harmonic transition-state theory on r2SCAN+rVV10//rev-vdW-DF2 run on the reaction Al(N(CH3)2)* → Al* + N(CH3)2* on Al-terminated θ-CuAl2(001) (remark: the same calculation in rev-vdW-DF2 missed its lab check on barriers) finished: log10 k_f(200 °C) in s⁻¹ = 5.8, log10 k_f(300 °C) in s⁻¹ = 7.1, log10 k_f(400 °C) in s⁻¹ = 8.0, common logarithm of the rate constant of the back reaction in s⁻¹ per site, at 300 °C and unit coverages = 4.9
harmonic transition-state theory on rev-vdW-DF2 run on reaction C2H4* → 2 CH2* on Al-terminated γ-TiAl(110) (remark: this method missed its lab check on barriers) finished: log10 k_f(200 °C) in s⁻¹ = 3.8, log10 k_f(300 °C) in s⁻¹ = 5.4, log10 k_f(400 °C) in s⁻¹ = 6.6, common logarithm of the rate constant of the back reaction in s⁻¹ per site, at 300 °C and unit coverages = -5.1, log₁₀ of the surface reaction probability per collision from the gas phase at 300 °C = -9.0
harmonic transition-state theory on RPBE//rev-vdW-DF2 run on reaction MoH2(Cp)* → MoH(Cp)* + H* on Mo(321) (remark: the barrier may be far too high, as the path may not begin at the reactant's lowest pose) finished: log10 k_f(200 °C) in s⁻¹ = 13.0, log10 k_f(300 °C) in s⁻¹ = 13.1, log10 k_f(400 °C) in s⁻¹ = 13.1, common logarithm of the rate constant of the back reaction in s⁻¹ per site, at 300 °C and unit coverages = 10.9
harmonic transition-state theory on r2SCAN+rVV10//rev-vdW-DF2 run on surface step MoO(OH)Br2* + H* ⟶ MoOBr2* + H2O* on tetragonal MoSi2(112) terminated by Si (remark: the same calculation in rev-vdW-DF2 missed its lab check on barriers; the surface itself rearranges; only an estimate, as no saddle converged; further bonds break past the saddle) finished: log10(k_f/s⁻¹) at 200 °C, per site at unit coverages = 3.7, log10(k_f/s⁻¹) at 300 °C, per site at unit coverages = 5.5, log10(k_f/s⁻¹) at 400 °C, per site at unit coverages = 6.7, common logarithm of the rate constant of the back reaction in s⁻¹ per site, at 300 °C and unit coverages = 11.3
harmonic transition-state theory on RPBE//rev-vdW-DF2 run on the reaction BH2* → BH* + H* on Ru(10-11) finished: log10 k_f(200 °C) in s⁻¹ = 12.7, log10 k_f(300 °C) in s⁻¹ = 12.8, log10 k_f(400 °C) in s⁻¹ = 12.8, common logarithm of the rate constant of the back reaction in s⁻¹ per site, at 300 °C and unit coverages = 9.0
harmonic transition-state theory on r2SCAN+rVV10//rev-vdW-DF2 run on bond scission in COH* to give OH* and C* on a β-Mo2N(001) slab terminated by Mo and N atoms (remark: the same calculation in rev-vdW-DF2 missed its lab check on barriers) finished: log10 k_f(200 °C) in s⁻¹ = 12.3, log10 k_f(300 °C) in s⁻¹ = 12.4, log10 k_f(400 °C) in s⁻¹ = 12.5, common logarithm of the rate constant of the back reaction in s⁻¹ per site, at 300 °C and unit coverages = -0.9
harmonic transition-state theory on RPBE//rev-vdW-DF2 run on SiCl3CH3* → SiCl2CH3* + Cl* on Ir(111) (remark: the reactant is unbound in this method, so this means little) finished: log10 k_f(200 °C) in s⁻¹ = 3.0, log10 k_f(300 °C) in s⁻¹ = 4.5, log10 k_f(400 °C) in s⁻¹ = 5.6
harmonic transition-state theory on RPBE//rev-vdW-DF2 run on CH3CH(CH3)NCHCNC(CH2)CH2* + O* -> CH3CH(CH2)NCHCNC(CH2)CH2* + OH* on Ni (111) finished: log10(k_f/s⁻¹) at 200 °C, per site at unit coverages = -4.6, log10(k_f/s⁻¹) at 300 °C, per site at unit coverages = -1.6, log10(k_f/s⁻¹) at 400 °C, per site at unit coverages = 0.5, common logarithm of the rate constant of the back reaction in s⁻¹ per site, at 300 °C and unit coverages = 4.3
harmonic transition-state theory on optB88-vdW//rev-vdW-DF2 run on surface reaction SiH2F* → SiH2* + F* on the Si-terminated IrSi(011) surface (axes b < a < c) (remark: the same calculation in rev-vdW-DF2 missed its lab check on barriers; the saddle has no imaginary mode on a rigid slab) finished: log10 k_f(200 °C) in s⁻¹ = 9.4, log10 k_f(300 °C) in s⁻¹ = 10.0, log10 k_f(400 °C) in s⁻¹ = 10.4, common logarithm of the rate constant of the back reaction in s⁻¹ per site, at 300 °C and unit coverages = 7.1
harmonic transition-state theory on RPBE//rev-vdW-DF2 run on reaction Rh(cod)* + O* → Rh(cyclo[CH2CH2CHCHCH2CHCHCH])* + OH* on Rh(211), cod: 1,5-cyclooctadiene finished: log10(k_f/s⁻¹) at 200 °C, per site at unit coverages = 1.3, log10(k_f/s⁻¹) at 300 °C, per site at unit coverages = 3.3, log10(k_f/s⁻¹) at 400 °C, per site at unit coverages = 4.7, common logarithm of the rate constant of the back reaction in s⁻¹ per site, at 300 °C and unit coverages = 2.2
harmonic transition-state theory on r2SCAN+rVV10//rev-vdW-DF2 run on decomposition of chemisorbed or physisorbed Al(C2H5)F2 to surface-bound Al(C2H5)F and F on Al/Ni-terminated NiAl(110) (remark: the same calculation in rev-vdW-DF2 missed its lab check on barriers) finished: log10 k_f(200 °C) in s⁻¹ = 4.5, log10 k_f(300 °C) in s⁻¹ = 6.0, log10 k_f(400 °C) in s⁻¹ = 7.1, common logarithm of the rate constant of the back reaction in s⁻¹ per site, at 300 °C and unit coverages = 12.0, log₁₀ of the surface reaction probability per collision from the gas phase at 300 °C = 0.0
harmonic transition-state theory on rev-vdW-DF2 run on the reaction CH3CH(CH3)NCH2* → CH3CH(CH3)NCH* + H* on Ni/Si-terminated NiSi(111) (remark: this method missed its lab check on barriers) finished: log10 k_f(200 °C) in s⁻¹ = 6.3, log10 k_f(300 °C) in s⁻¹ = 7.6, log10 k_f(400 °C) in s⁻¹ = 8.5, common logarithm of the rate constant of the back reaction in s⁻¹ per site, at 300 °C and unit coverages = 7.1, log₁₀ of the surface reaction probability per collision from the gas phase at 300 °C = 0.0
harmonic transition-state theory on rev-vdW-DF2 run on reaction Co(CO)* → Co* + CO* on Al/Co-terminated CoAl(110) (remark: this method missed its lab check on barriers; the program warned about an electronic state) finished: log10 k_f(200 °C) in s⁻¹ = 11.8, log10 k_f(300 °C) in s⁻¹ = 11.9, log10 k_f(400 °C) in s⁻¹ = 12.0, common logarithm of the rate constant of the back reaction in s⁻¹ per site, at 300 °C and unit coverages = 7.5
harmonic transition-state theory on r2SCAN+rVV10//rev-vdW-DF2 run on cleavage of hydrogen from surface-bound SiH2N(CH3)2, with SiHN(CH3)2 and H both staying adsorbed, on NiSi2(111) terminated by silicon (remark: the same calculation in rev-vdW-DF2 missed its lab check on barriers) finished: log10 k_f(200 °C) in s⁻¹ = 6.9, log10 k_f(300 °C) in s⁻¹ = 8.0, log10 k_f(400 °C) in s⁻¹ = 8.8, common logarithm of the rate constant of the back reaction in s⁻¹ per site, at 300 °C and unit coverages = 5.6
harmonic transition-state theory on rev-vdW-DF2 run on cleavage of fluorine from surface-bound RuF2, with RuF and F both staying adsorbed, on RuAl(100) terminated by aluminum (remark: this method missed its lab check on barriers; the barrier may be too low, as DFT didn't follow the whole path; an earlier saddle may be higher) finished: log10 k_f(200 °C) in s⁻¹ = 11.2, log10 k_f(300 °C) in s⁻¹ = 11.6, log10 k_f(400 °C) in s⁻¹ = 11.8, common logarithm of the rate constant of the back reaction in s⁻¹ per site, at 300 °C and unit coverages = 7.1
harmonic transition-state theory on rev-vdW-DF2 run on reaction Ta(CH3C(CH2)(CH3)N)(N(CH3)2)3* → Ta(N(CH3)2)3* + CH3C(CH2)(CH3)N* on Al-terminated Al3Ta(110) (remark: this method missed its lab check on barriers) finished: log10 k_f(200 °C) in s⁻¹ = -9.4, log10 k_f(300 °C) in s⁻¹ = -5.4, log10 k_f(400 °C) in s⁻¹ = -2.6, common logarithm of the rate constant of the back reaction in s⁻¹ per site, at 300 °C and unit coverages = -1.8
harmonic transition-state theory on r2SCAN+rVV10//rev-vdW-DF2 run on the reaction star-C4* → CCC* + C* on Si-terminated PtSi(011) (axes b < a < c), star-C4: three bare carbon atoms around a fourth (remark: the same calculation in rev-vdW-DF2 missed its lab check on barriers; the surface itself rearranges) finished: log10 k_f(200 °C) in s⁻¹ = 6.3, log10 k_f(300 °C) in s⁻¹ = 7.5, log10 k_f(400 °C) in s⁻¹ = 8.4, common logarithm of the rate constant of the back reaction in s⁻¹ per site, at 300 °C and unit coverages = -0.9
harmonic transition-state theory on RPBE//rev-vdW-DF2 run on the reaction Rh(acac)(CO)* → Rh(CO)* + acac* on Si-terminated MnP-type RhSi(011) (axes b < a < c), acac: acetylacetonate finished: log10 k_f(200 °C) in s⁻¹ = 3.5, log10 k_f(300 °C) in s⁻¹ = 5.1, log10 k_f(400 °C) in s⁻¹ = 6.2, common logarithm of the rate constant of the back reaction in s⁻¹ per site, at 300 °C and unit coverages = 10.7
harmonic transition-state theory on RPBE//rev-vdW-DF2 run on cleavage of hydrogen from surface-bound SiH3CH3, with SiH2CH3 and H both staying adsorbed, on Mo3Si(110) terminated by silicon finished: log10 k_f(200 °C) in s⁻¹ = 10.0, log10 k_f(300 °C) in s⁻¹ = 10.5, log10 k_f(400 °C) in s⁻¹ = 10.9, common logarithm of the rate constant of the back reaction in s⁻¹ per site, at 300 °C and unit coverages = 11.0, log₁₀ of the surface reaction probability per collision from the gas phase at 300 °C = -0.3
harmonic transition-state theory on RPBE//rev-vdW-DF2 run on dissociation step Al(N(CH3)2)3I(ad) → Al(N(CH3)2)3(ad) + I(ad) on the Al/Sc-terminated Al3Sc(111) slab finished: log10 k_f(200 °C) in s⁻¹ = 13.0, log10 k_f(300 °C) in s⁻¹ = 13.1, log10 k_f(400 °C) in s⁻¹ = 13.1, common logarithm of the rate constant of the back reaction in s⁻¹ per site, at 300 °C and unit coverages = 4.3
harmonic transition-state theory on optB88-vdW//rev-vdW-DF2 run on scission of surface-bound Ir(C2H4)F5 into surface-bound IrF5 and C2H4 on the Al/Ir termination of IrAl(110) (remark: the same calculation in rev-vdW-DF2 missed its lab check on barriers; only an estimate, as no saddle converged) finished: log10 k_f(200 °C) in s⁻¹ = 11.7, log10 k_f(300 °C) in s⁻¹ = 12.2, log10 k_f(400 °C) in s⁻¹ = 12.6, common logarithm of the rate constant of the back reaction in s⁻¹ per site, at 300 °C and unit coverages = 2.5
harmonic transition-state theory on optB88-vdW//rev-vdW-DF2 run on reaction Ti(CH3CH(CH3)O)3* → Ti(CH3CH(CH3)O)2* + CH3CH(CH3)O* on N/Ti-terminated TiN(100) (remark: the same calculation in rev-vdW-DF2 missed its lab check on barriers) finished: log10 k_f(200 °C) in s⁻¹ = -2.3, log10 k_f(300 °C) in s⁻¹ = 0.1, log10 k_f(400 °C) in s⁻¹ = 1.7, common logarithm of the rate constant of the back reaction in s⁻¹ per site, at 300 °C and unit coverages = 7.3
harmonic transition-state theory on optB88-vdW//rev-vdW-DF2 run on the reaction Sc(Cp)* → Sc(cyclo[CCHCHCHCH])* + H* on Sc/Si-terminated ScSi(010) (axes c < a < b) (remark: the same calculation in rev-vdW-DF2 missed its lab check on barriers; the program warned about an electronic state) finished: log10 k_f(200 °C) in s⁻¹ = 5.4, log10 k_f(300 °C) in s⁻¹ = 6.7, log10 k_f(400 °C) in s⁻¹ = 7.7, common logarithm of the rate constant of the back reaction in s⁻¹ per site, at 300 °C and unit coverages = 4.3
harmonic transition-state theory on RPBE//rev-vdW-DF2 run on the reaction Ti(C2H4)Br3* → TiBr3* + C2H4* on Al-terminated Al3Ti(110) finished: log10 k_f(200 °C) in s⁻¹ = 8.6, log10 k_f(300 °C) in s⁻¹ = 9.4, log10 k_f(400 °C) in s⁻¹ = 10.0